Q: What does PBE+U give for Rb2CuFeF6 (I4/mmm, no. 139)?
A: The atomic volume is 16.1 Å³ per atom.

Task: estimate the vdW-DF result for FeCoNi2 (Pmm2).
Answer: theoretical electronic band gap 0.00 eV

Q: What does PET-MAD-S 1.6 (machine-learned potential) give for TaMo3As4 (P-6m2, no. 187)?
A: The atomic volume is 16.5 Å³ per atom.

Task: estimate the DFT (LDA) result for AlTaSe4 (P-6m2, no. 187) (remark: doubtful: it includes the strain energy of another functional's geometry).
Answer: formation enthalpy -0.58 eV atom⁻¹

Q: What does PET-OMAD-S (machine-learned potential) give for Ge3C (P-4m2, no. 115)?
A: The G_VRH is 57.12 GPa, the E_Hill is 144.7 GPa, the elastic stiffness constant C11 is 167.8 GPa, the elastic stiffness constant C12 is 62.86 GPa, the elastic stiffness constant C13 is 74.06 GPa and the elastic stiffness constant C33 is 171.7 GPa.

Q: What does DFT-PBEsol give for Sn6S5Se (P-3m1)?
A: The formation enthalpy is -0.46 eV atom⁻¹.

Task: estimate the DFT (LDA) result for ZnPb3 (P63/mmc, no. 194).
Answer: density of states N(E) averaged over approximately EF ± 0.2 eV 0.432 states/eV per atom and relative energy E_rel (reference: Fm-3m structure) 0.13 meV/atom

Task: estimate the PBE+U result for Eu2SrNi6As6 (Immm).
Answer: formation enthalpy -0.68 eV atom⁻¹